Computed values

chalcopyrite AgAlTe₂, +1.6% biaxial strain in the (001) plane by GGA-PBE -> computed minimum direct energy gap 0.989 eV; vs experiment: unstrained AgAlTe2 (I-42d): band gap = 2.27 eV
AgCd2OH3 (P4/mmm) by MACE-MPA-0 (machine-learned potential) -> lowest zone-centre optic mode frequency (negative when imaginary) -296.1 1/cm
Na₃MgCo₂F₉ (#123) by PBE+U -> net magnetization 0.00 μB per atom
Ag₂CoAl (#225) by MACE-MPA-0 (machine-learned potential) -> lowest zone-centre optic mode frequency (negative when imaginary) 120.1 1/cm
Cu₂NiTi₃S₈ (#166), -1.6% biaxial strain in the (0001) plane by GGA-PBE -> volume per atom 17.3 Å^3/atom
ordered Ni₃Ga₀.₅Al₀.₅ (#123), -1.5% biaxial strain in the (001) plane by GGA-PBEsol -> volume per atom 10.8 Å^3/atom
GaBi (#123), on the lattice of GaSb by GGA-PBEsol -> computed band gap Eg 0.00 eV
AgFeO₂ (#166), +1.5% uniaxial strain along [1-100] by GGA-PBEsol -> lattice parameter along the a axis 2.846 Å, c-axis lattice parameter 18.77 Å, density 7.490 g/cm^3, mean distance to the closest neighbouring atom 1.966 Å, distance from silver to the closest atom in its first coordination shell 2.136 Å, longest Ag bond length in the first coordination shell 2.136 Å; vs experiment: unstrained AgFeO2 (CsCl2I type, R-3m): a = 3.018, c = 18.6 Å; unstrained AgFeO2 (delafossite, R-3m): density = 6.39 g/cm³ (single crystal, Berman balance in toluene)
K₂SeBr₆ (#225), -2% uniaxial strain along [110] by DFT-LDA -> density 4.147 g/cm^3, mean distance to the closest neighbouring atom 2.755 Å, distance from selenium to the closest atom in its first coordination shell 2.540 Å, longest Se bond length in the first coordination shell 2.548 Å, ⟨ε⊥⟩ 0.589 %
alpha-cristobalite SiO₂ (#92), -1.5% uniaxial strain along [001], other dimensions held by HSE06@PBE -> computed band gap Eg 7.33 eV; vs experiment: unstrained SiO2 (phase not stated): band gap = 9.0 eV (indirect)
tetragonal WO3 (P4/ncc), at 8 GPa by PET-OMat-S (machine-learned potential) (remark: without LO-TO splitting) -> top zone-centre optical mode 1050 1/cm
ordered TaNbMo₀.₅W₀.₅N₃ (#174) by revPBE -> density of electronic states g(E) within roughly 0.4 eV on either side of the Fermi level 0.411 states/eV per atom